CdI2-type NiO₂ | the Bethe-Salpeter equation (on r2SCAN's bands) | total oscillator strength of the first bright exciton: 0.29 per nm³ | height of the lowest singlet exciton above the lowest triplet: 270.5 meV | binding energy of the lowest singlet exciton by the Bethe-Salpeter equation: 0.208 eV | height of the first bright exciton above the lowest singlet: 90 meV
Cs2SnGeI6 (Cm) | r2SCAN+rVV10 | formation energy: -1.0 eV/atom
TlNi2Se2 (I4/mmm) | r²SCAN | magnetic moment: 0.0 μB/atom
LaIr₂B₂ (Fddd) | r²SCAN | volume: 15 Å³/atom